DFT results

Within r2SCAN+rVV10, the reaction HfCl3* → HfCl2* + Cl* (further dissociation; following HfCl4 → HfCl3* + Cl*; the grafted Hf is bonded to three O of the surface) on clean wurtzite ZnO(10-10) surface (1.34 nm² cell) is found to have a TS bond length of the Hf–Cl bond that is cleaved of 3.09 Å and a lower bound on the TS imaginary frequency of 55 1/cm. The reaction HfCpCl3 → Hf(C5H5)Cl2* + Cl* (HfCpCl3 = trichloro(cyclopentadienyl)hafnium) on clean Pt(111) (1.07 nm² cell) was studied in r2SCAN+rVV10 (remark: its electronic state is in doubt), where its dTS(Hf–Cl) of the bond cleaved in the reaction equals 3.42 Å and its lower bound on the imaginary frequency of the transition state equals 62 1/cm.